Simulation summary

According to PBE, Ge2Pb3C3Sn2 in No. 156 has a formation energy of 0.87 eV/atom. According to RPBE, ZrW2Mo in P2/m has a formation energy of 0.09 eV/atom. At the PET-MAD-S 1.6 (machine-learned potential) level, B2NSb in No. 160 shows a formation energy of 0.74 eV/atom. At the r²SCAN level, Al2Ni2Co in No. 44 (remark: doubtful: it includes the strain energy of another functional's geometry) shows a formation energy of -0.20 eV/atom. According to r2SCAN+rVV10, SrSn3O4 in Cm has a formation energy of -1.69 eV/atom. According to PBE+D4, TlGaSSe in P3m1 has a formation energy of -0.37 eV/atom. According to PBE, Cd2Zn3S4Se in R3m has a formation energy of -0.72 eV/atom. According to r²SCAN, ZrHf2CAs in No. 160 has a formation energy of -0.76 eV/atom. At the PBE level, WZrO5 in No. 107 shows a formation energy of -2.57 eV/atom. According to PBE+D3(BJ), beta-Ge3N4 in P63/m (started as P63) has a formation energy of -0.11 eV/atom. Experiment gives Ge3N4 (phase not stated) a formation enthalpy of -15.7 kcal/mol (298 K). At the WC level, Ta3Mo2C5 in Immm (remark: doubtful: it includes the strain energy of another functional's geometry) shows a formation energy of -0.37 eV/atom. According to PBEsol, BaSrZr2O6 in Fm-3m has a formation energy of -3.36 eV/atom.